compound, case, theory, remark, result
F-terminated amorphous SiO2 (4.1 F nm⁻²), "butanethiol adsorbed, 1.45 nm² cell", transition-state theory on optB88-vdW//r²SCAN+rVV10, not checked against measurements; one patch of a glass that a learned potential made; the slab has a lower form, Arrhenius E_des for intact molecular desorption at 250 °C 0.74 eV; log10 of the rate constant for non-dissociative desorption in s⁻¹ at 150 °C 8.2; log10 of the rate constant for non-dissociative desorption in s⁻¹ at 250 °C 9.9; log10 of the rate constant for non-dissociative desorption in s⁻¹ at 350 °C 11.0; log10 of the rate constant for non-dissociative desorption in s⁻¹ at 450 °C 11.8
a-Si3N4 slab terminated by NH2 (4.3 nm⁻²) and NH (4.3 nm⁻²), "butanal adsorbed, 1.16 nm² cell", transition-state theory on rev-vdW-DF2//r²SCAN+rVV10, not checked against measurements; one patch of a glass that a learned potential made; the slab has a lower form, Arrhenius E_des for intact molecular desorption at 250 °C 0.51 eV; log10 of the rate constant for non-dissociative desorption in s⁻¹ at 150 °C 10.9; log10 of the rate constant for non-dissociative desorption in s⁻¹ at 250 °C 12.0; log10 of the rate constant for non-dissociative desorption in s⁻¹ at 350 °C 12.8
clean W(110), "methoxo(methyl)bis(methylcyclopentadienyl)hafnium adsorbed on a full inhibitor layer of acetylacetone (enol) (bound by Hacac → C5H7O2* + ½ H2; 2.7 per nm²), 1.48 nm² cell", transition-state theory on optB88-vdW//r²SCAN+rVV10, not checked against measurements; with estimated vibrations, Arrhenius E_des for intact molecular desorption at 250 °C 0.87 eV; log10 of the rate constant for non-dissociative desorption in s⁻¹ at 150 °C 8.4; log10 of the rate constant for non-dissociative desorption in s⁻¹ at 250 °C 10.4; log10 of the rate constant for non-dissociative desorption in s⁻¹ at 350 °C 11.7
clean Mo(110), "acetylacetone (enol) adsorbed, 1.12 nm² cell", transition-state theory on rev-vdW-DF2//r²SCAN+rVV10, this method missed its lab check on desorption, Arrhenius E_des for intact molecular desorption at 250 °C 2.58 eV; log10 of the rate constant for non-dissociative desorption in s⁻¹ at 150 °C -10.4; log10 of the rate constant for non-dissociative desorption in s⁻¹ at 250 °C -4.5; log10 of the rate constant for non-dissociative desorption in s⁻¹ at 350 °C -0.5; log10 of the rate constant for non-dissociative desorption in s⁻¹ at 450 °C 2.3